First-principles data

| compound | case | method | remark | Ga 1s binding energy shift without final-state effects, relative to the Ga average in the defect-free film [eV] | initial-state gallium 1s core-electron binding energy minus that of the same atom without the defect [eV] |
|---|---|---|---|---|---|
| amorphous InGaZnO4 | Ga atom (neighbours O at 1.87, 1.89, 2.05 and 2.12 Å; H at 1.56 Å; nearest metal Zn at 2.89 Å; 1.56 Å from the defect) at an O vacancy holding one H (charge -1; as H on metal; the missing O was bonded to 1 In and 3 Ga; nearest metals Ga at 2.0 Å, Ga at 2.2 Å, Ga at 2.5 Å, In at 2.5 Å and In at 2.9 Å) | r2SCAN | not checked against measurements; a learned potential made the glass; metals trap two of the electrons, and in HSE06 such forms are almost never as stable as charge +1; without the cell's charged background, about 0.2 eV higher per unit of positive charge; with the core hole its sign may differ | -0.15 | -0.23 |